- Cr3N [P6_322, hexagonal]: DFT-PBEsol volume per atom 9.9 Å³/atom
- NbW3CN3 [Pmm2]: DFT-PBEsol volume per atom 10.2 Å³/atom